| Crystal | Symmetry | Functional | Density [g/cm3] |
|---|---|---|---|
| CsGaF₄ | Pmmn, orthorhombic | DFT (PBEsol) | 4.85 |